Computed values

Crystal; Symmetry; Theory; Result; expt.
ordered ZnSe0.5S0.5; P-4m2, No. 115; r2SCAN meta-GGA; "mass density 4.76 g cm⁻³; E_hull (compound itself excluded from the hull) 10 meV/atom; cohesive energy of the solid 3.01 eV atom⁻¹"; -
AgAuGa2Te4; I-4, No. 82; r2SCAN+rVV10; "mass density 6.65 g cm⁻³; E_hull (compound itself excluded from the hull) 21 meV/atom; cohesive energy of the solid 3.14 eV atom⁻¹"; -
ZrTi2B4C; R-3m; r2SCAN meta-GGA; "mass density 5.24 g cm⁻³; E_hull (compound itself excluded from the hull) 46 meV/atom; cohesive energy of the solid 6.97 eV atom⁻¹; total DOS at the Fermi energy 0.10 per eV per atom"; -
GeS; Cmcm, No. 63; r2SCAN+D4; "mass density 3.59 g cm⁻³; E_hull (compound itself excluded from the hull) 27 meV/atom"; GeS (amorphous): density = 3.31 g/cm³ (red-brown form, specific gravity)
AuBr; P4/nmm, No. 129; r2SCAN meta-GGA; "mass density 8.58 g cm⁻³; E_hull (compound itself excluded from the hull) 258 meV/atom; cohesive energy of the solid 2.29 eV atom⁻¹"; "AuBr (phase not stated): cohesive energy = 494 kJ/mol (heats of formation); AuBr (tetragonal): density = 8.2 g/cm³ (298 K)"
YAu2Si2; I4/mmm, No. 139; r2SCAN meta-GGA; "mass density 9.75 g cm⁻³; E_hull (compound itself excluded from the hull) 7 meV/atom; cohesive energy of the solid 4.64 eV atom⁻¹; total DOS at the Fermi energy 0.23 per eV per atom"; -
BiAlTeO6; P312; r2SCAN meta-GGA; "mass density 6.81 g cm⁻³; cohesive energy of the solid 4.63 eV atom⁻¹"; -
KAcTe2; Fd-3m, No. 227; r2SCAN+rVV10; "mass density 5.34 g cm⁻³; E_hull (compound itself excluded from the hull) -105 meV/atom; cohesive energy of the solid 4.20 eV atom⁻¹"; -
Be9Sb2SiTe8; P-4m2, No. 115; r2SCAN+rVV10; "mass density 5.00 g cm⁻³; E_hull (compound itself excluded from the hull) 14 meV/atom; cohesive energy of the solid 3.63 eV atom⁻¹"; -
Cu2Bi4Te; R-3m, No. 166; r2SCAN+rVV10; "mass density 8.73 g cm⁻³; E_hull (compound itself excluded from the hull) 135 meV/atom; cohesive energy of the solid 2.93 eV atom⁻¹; total DOS at the Fermi energy 0.084 per eV per atom"; -
Al2C; R-3m; r2SCAN meta-GGA; "mass density 2.97 g cm⁻³; E_hull (compound itself excluded from the hull) 275 meV/atom; cohesive energy of the solid 4.83 eV atom⁻¹; total DOS at the Fermi energy 0.24 per eV per atom"; -
SrGeO3; Pm-3m, No. 221; r2SCAN meta-GGA; "mass density 6.29 g cm⁻³; E_hull (compound itself excluded from the hull) 84 meV/atom; cohesive energy of the solid 5.28 eV atom⁻¹"; SrGeO3 (triclinic, P-1): density = 4.47 g/cm³ (direct density measurement)